Calculated properties

| Crystal | Symmetry | Case | Method | Wire grid polarizer contrast ratio at 201 nm [dB] | Transmission of the wire grid at 201 nm [%] |
|---|---|---|---|---|---|
| HfGeBr6 | R3 | gap: HSE06, wavelength: 201, period: 104, width: 31, height: 156 | Meep, on r²SCAN with the gap of HSE06 | 44.1 | 28 |